DFT results

Formula	Symmetry	System	Functional	Remark	Result
orthorhombic Ni₄CaO₆	#63	-	HSE06	-	maximum magnitude of the atomic-sphere moment μ(Ni) 1.49 μB; maximum magnitude of the atomic-sphere moment μ(O) 0.13 μB
hexagonal Al₃ZnSc₃Ge₂	#189	-	r²SCAN	-	Sc 3d PDOS at E_F (states/eV/Sc atom) 0.91; Zn 3d PDOS at E_F (states/eV/Zn atom) 0.022; Al 3p PDOS at E_F (states/eV/Al atom) 0.21; Ge 4s PDOS at E_F (states/eV/Ge atom) 0.010; Ge 4p PDOS at E_F (states/eV/Ge atom) 0.21
Tl5Rh2Cl12	C2/m	-	r²SCAN+rVV10	-	6s-projected electron count per Tl site in the occupied bands 1.8; centre of gravity of the occupied Tl 6s states with respect to the Fermi energy -4.56 eV; 6p-projected electron count per Tl site in the occupied bands 0.9; 4d-projected electron count per Rh site in the occupied bands 7.7; centre of gravity of the occupied Rh 4d states with respect to the Fermi energy -3.14 eV; 3p-projected electron count per Cl site in the occupied bands 5.3
orthorhombic Rh₂Mg₅Y	#71	-	r²SCAN	-	4d-projected electron count per Y site in the occupied bands 2.1; centre of gravity of the occupied Y 4d states with respect to the Fermi energy -2.03 eV; 4d-projected electron count per Rh site in the occupied bands 8.9; centre of gravity of the occupied Rh 4d states with respect to the Fermi energy -2.25 eV
tetragonal Ga₄ZnPd₃La₂	#115	-	r²SCAN	metallic, and in good metals electrons carry most of the heat	B/G 5.04; P-wave velocity V_P 4.00 km/s; transverse elastic wave velocity v_t 1.58 km/s; mean sound velocity v_m 1.80 km/s; Debye temp. 198 K; minimum lattice thermal conductivity 0.55 W/m·K
ThCr2Si2-type Ni₂KSe₂	#139	-	HSE06	-	calculated energy gap for one spin direction 2.57 eV
monoclinic MnSrRbBr₅	#15	-	r²SCAN+U+rVV10	-	calculated band-gap energy 4.26 eV
monoclinic Pd₆Mn₂Sb	#12	121Sb nuclear gamma resonance (NGR) spectrum	r²SCAN	-	chemical isomer shift of antimony with respect to InSb 1.77 mm/s; Sb quadrupole interaction eQV_zz 1.87 mm/s; main component V_zz of the EFG tensor at Sb -4.26 ×10²¹ V/m²; Sb quadrupolar asymmetry parameter η_Q 0.87